Computed values

triclinic nickel niobate in P-1 (using the NiV2O6 cell parameters) was studied in r2SCAN, where its net moment equals 0.22 μB per atom. Within PBE, Ga2Al2N3As in P3m1 (remark: doubtful: the average over energy may be far from the value at the Fermi level itself, and can even change the other way) is found to have a density of states within about 0.2 eV of the Fermi level of 0.111 states/eV per atom.